Compound, Theory, Remark, Rate per path of hopping in the second easiest direction (25 °C) [s⁻¹], Rate per path of hopping in the second easiest direction (100 °C) [s⁻¹], Rate per path of hopping in the second easiest direction (250 °C) [s⁻¹], Rate per path of hopping in the second easiest direction (400 °C) [s⁻¹]
"a single Ge adatom on bare NiSi(010), in the setting Pnma, whose b is the shortest axis", transition-state theory on rev-vdW-DF2 with r2SCAN+rVV10's prefactor, "the same calculation in r2SCAN+rVV10 missed its lab check on barriers; probably depends on the cell's size; the thin slab distorts; the surface is metastable, as it has a lower form", 0.035, 23, 39000, 2.4e+06